Simulation summary

According to r²SCAN + SOC, p-type conduction in MgSnTe2 (R-3m) (remark: The undoped crystal's own electrons and holes change the coefficient by 10 μV/K or more up to 10¹⁹ per cm³ at 300 K, up to 10²⁰ at 600 K and up to 10²⁰ at 900 K, and the second set's often at heavier doping and lower temperature too. Those values, of which some even have their sign reversed, hang on the overlap, and on giving electrons and holes the same relaxation time. r2SCAN can close a real gap. HSE06 gives these bands no gap) has a highest power factor over relaxation time (300 K) of 1.4 ×10¹⁰ W/(m K² s), a highest power factor over relaxation time (600 K) of 9.3 ×10¹⁰ W/(m K² s) and a highest power factor over relaxation time (900 K) of 27 ×10¹⁰ W/(m K² s).
At the HSE06 + SOC level, electron carriers in NaInSi2O6 clinopyroxene shows a highest power factor over relaxation time (300 K) of 2.7 ×10¹⁰ W/(m K² s), a highest power factor over relaxation time (600 K) of 7.6 ×10¹⁰ W/(m K² s) and a highest power factor over relaxation time (900 K) of 14 ×10¹⁰ W/(m K² s).
According to r²SCAN+rVV10, ordered InSb0.5As0.5 (P-4m2) (remark: without LO-TO splitting) has a top optical phonon of 202 cm-1.
At the r²SCAN level, CuRuTeO6 (C2/c) (300 K) shows a lattice thermal conductivity (a) of 6.3 W/(m K), a lattice thermal conductivity (b) of 6.5 W/(m K) and a lattice thermal conductivity (c) of 3.4 W/(m K).
According to r²SCAN + SOC, Bi3AsTe3 (P21/m) (remark: The undoped crystal's own electrons and holes change the coefficient by 10 μV/K or more up to 10²⁰ per cm³ at 300 K, up to 10²¹ at 600 K and up to 10²¹ at 900 K, and the second set's often at heavier doping and lower temperature too. Those values, of which some even have their sign reversed, hang on the overlap, and on giving electrons and holes the same relaxation time. r2SCAN can close a real gap. HSE06 gives these bands no gap) has a undoped conductivity over relaxation time (best conducting, 300 K) of 13 ×10¹⁸ per Ω m s, a undoped conductivity over relaxation time (best conducting, 600 K) of 22 ×10¹⁸ per Ω m s, a undoped conductivity over relaxation time (best conducting, 900 K) of 32 ×10¹⁸ per Ω m s, a undoped conductivity over relaxation time (second, 300 K) of 9.1 ×10¹⁸ per Ω m s, a undoped conductivity over relaxation time (second, 600 K) of 17 ×10¹⁸ per Ω m s and a undoped conductivity over relaxation time (second, 900 K) of 29 ×10¹⁸ per Ω m s.
At the r²SCAN level, NaBa2IO6 (Fm-3m) (at 300 K) shows a frequency below which heat is carried (50%) of 68 cm-1 and a frequency below which heat is carried (90%) of 147 cm-1.
At the r²SCAN level, Ti2CN (R-3m) shows a percent change of axes for 1 percent of volume (a) of 0.33 and a percent change of axes for 1 percent of volume (c) of 0.33.
At the r²SCAN and r²SCAN+rVV10 level, C4H12AgNS5 (Cc) (remark: signs depend on the cell's orientation) shows an electrons' part of the Pockels coefficient (r33) of -2.14 pm/V, an electrons' part of the Pockels coefficient (r31) of 1.90 pm/V, an electrons' part of the Pockels coefficient (r53) of 2.15 pm/V, an electrons' part of the Pockels coefficient (r11) of 1.24 pm/V, an electrons' part of the Pockels coefficient (r23) of 0.61 pm/V and an electrons' part of the Pockels coefficient (r21) of 0.82 pm/V.
According to r²SCAN, Cu2MnGaSe4 (I-42m) (300 K) (remark: metallic, and in good metals electrons carry most of the heat; the lattice part leaves out scattering by electrons, so may be too high) has a lattice thermal conductivity (a) of 7.7 W/(m K), a lattice thermal conductivity (b) of 7.7 W/(m K) and a lattice thermal conductivity (c) of 7.3 W/(m K).
At the r²SCAN+rVV10 level, Ge2As2Se5 (P-3m1) shows a percent change of axes for 1 percent of volume (a) of 0.17 and a percent change of axes for 1 percent of volume (c) of 0.66.
According to r²SCAN, SrAg2P4O12 (P4/nbm) (300 K) has a lattice thermal conductivity within one 100 nm grain (a) of 1.3 W/(m K), a lattice thermal conductivity within one 100 nm grain (b) of 1.3 W/(m K) and a lattice thermal conductivity within one 100 nm grain (c) of 1.4 W/(m K).
According to r²SCAN, monazite PrPO4 (600 K) has a frequency below which heat is carried in 100 nm grains (50%) of 70 cm-1 and a frequency below which heat is carried in 100 nm grains (90%) of 403 cm-1.